Calculated properties

Within r²SCAN+rVV10, amorphous GeSe (atomic ratio Ge:Se = 50:50) (remark: a learned potential made the glass) is found to have a harmonic phonon specific heat at 500 K of 0.323 J/(g K) and a harmonic phonon specific heat at 600 K of 0.325 J/(g K).

amorphous Fe36Co34B30 was studied in r²SCAN (remark: a learned potential made the glass), where its harmonic phonon specific heat at 500 K equals 0.532 J/(g K) and its harmonic phonon specific heat at 600 K equals 0.544 J/(g K).

amorphous LaHfON (21.4 at.% La, 16.8 at.% Hf, 53.7 at.% O and 8 at.% N) was studied in r²SCAN+rVV10 (remark: a learned potential made the glass), where its harmonic phonon specific heat at 100 K equals 0.143 J/(g K), its harmonic phonon specific heat at 150 K equals 0.201 J/(g K), its harmonic phonon specific heat at 200 K equals 0.242 J/(g K), its harmonic phonon specific heat at 250 K equals 0.272 J/(g K), its harmonic phonon specific heat at 300 K equals 0.292 J/(g K) and its harmonic phonon specific heat at 400 K equals 0.317 J/(g K).

amorphous Ge–Sb–Te–Se (30 at.% Ge, 8 at.% Sb, 27 at.% Te and 35 at.% Se) was studied in r²SCAN+rVV10 (remark: a learned potential made the glass), where its harmonic phonon specific heat at 500 K equals 0.262 J/(g K) and its harmonic phonon specific heat at 600 K equals 0.264 J/(g K).

Within r²SCAN+rVV10, amorphous Ge84Pb16 oxide (remark: a learned potential made the glass) is found to have a harmonic phonon specific heat at 100 K of 0.193 J/(g K), a harmonic phonon specific heat at 150 K of 0.270 J/(g K), a harmonic phonon specific heat at 200 K of 0.329 J/(g K), a harmonic phonon specific heat at 250 K of 0.377 J/(g K), a harmonic phonon specific heat at 300 K of 0.413 J/(g K) and a harmonic phonon specific heat at 400 K of 0.465 J/(g K).

Within r²SCAN, amorphous Fe–Si–P (59 at.% Fe, 18 at.% Si and 23 at.% P) (remark: a learned potential made the glass) is found to have a harmonic phonon specific heat at 500 K of 0.526 J/(g K) and a harmonic phonon specific heat at 600 K of 0.534 J/(g K).

Within r²SCAN+rVV10, amorphous titanium tantalum zirconium oxide (Ta/(Ti+Ta+Zr) = 0.26, Zr/(Ti+Ta+Zr) = 0.24) (remark: a learned potential made the glass) is found to have a harmonic phonon specific heat at 100 K of 0.171 J/(g K), a harmonic phonon specific heat at 150 K of 0.270 J/(g K), a harmonic phonon specific heat at 200 K of 0.348 J/(g K), a harmonic phonon specific heat at 250 K of 0.408 J/(g K), a harmonic phonon specific heat at 300 K of 0.451 J/(g K) and a harmonic phonon specific heat at 400 K of 0.508 J/(g K).

Within r²SCAN+rVV10, amorphous C48B42Si10 at 2.847 g/cm³ (remark: a learned potential made the glass; the glass is under strong stress) is found to have a harmonic phonon specific heat at 100 K of 0.131 J/(g K), a harmonic phonon specific heat at 150 K of 0.303 J/(g K), a harmonic phonon specific heat at 200 K of 0.494 J/(g K), a harmonic phonon specific heat at 250 K of 0.682 J/(g K), a harmonic phonon specific heat at 300 K of 0.853 J/(g K) and a harmonic phonon specific heat at 400 K of 1.13 J/(g K).